First-principles data

Formula & System & Theory & Electron affinity [eV] \\
\hline
SrInAlTe4 & (100)-oriented slab, ~12 Å thick, indexed on the ordered crystal's axes & optB88-vdW & 4.45 \\